Computed values

crystal; case; theory; remark; net growth per cycle (GPC) of Rh at 100 °C [atoms/nm²]
Rh growth on Rh(100) by thermal ALD with alternating pulses of Rh(Cp)(COD) and O3; doses: 10 Pa for 2 s then 100 Pa for 10 s, with 5 s purges, cod: 1,5-cyclooctadiene; a mean-field microkinetic model on RPBE//rev-vdW-DF2 (worse than guessing on published processes); "this model missed its lab check; the model has no sink for the precursor's carbon, so any that stays limits growth; saturation is unsure, as dense layers rebuild the surface; no growth of Rh, with solid RhO2 favoured; that may be false, as this functional puts deposition too far uphill"; 0.00